DFT results

With r2SCAN+rVV10, we obtain for Al3 Au1 Nb2(21-30) surface [#194] an electron work function of 4.39 eV.